α-cristobalite SiO2(101) surface with 4.9 single silanol groups per nm², Mo atom (in Cl3HMoO2; bonded to 2 O and 3 Cl, and to O of the surface) of the adsorbed product of the step O-MoCl4* + H2O2 → O-MoCl3(OOH)* + HCl (earlier: MoCl5 binds at O-H and loses Cl as HCl), surface concentration Γ = 0.61 nm⁻² by r²SCAN on r²SCAN+rVV10 geometries (remark: the product may have lower forms) → Bader atomic charge q(Mo) in the electronic ground state 2.28 e, Bader charge on Mo in the core-hole state, including the charge of the hole 1.99 e, local spin moment ms(Mo) in the ground state 0.82 μB, Mo local spin moment in the core-ionized state 0.72 μB, number of electrons gained by the adsorbate on core-hole formation from Bader analysis, which overestimates the charge transfer 0.37
an extra Mo atom in amorphous Sc2O3, charge +4, mean over cells' lowest sites by DFT (r2SCAN) (remark: a learned potential made the glass) → q_Bader(Mo) 2.27 e, net magnetic moment (spin) 2 μB
hafnium diboride (P6/mmm), molybdenum diffusion via vacancies, substituting for Hf, as a complex with a vacant Hf site by DFT (r2SCAN) → QTAIM (Bader) net atomic charge of Mo at the saddle point 0.82 e, transition-state molybdenum magnetic moment 1.29 μB, defect relaxation volume in the saddle-point configuration 1.9 Å^3, minimum Mo-B distance at the transition state 2.15 Å, minimum Mo-Hf distance at the transition state 2.73 Å